Simulation summary

When cyclododecasulfur (S) is calculated with r2SCAN+D3(BJ), the energy relative to the R-3 structure is -28.69 meV/atom.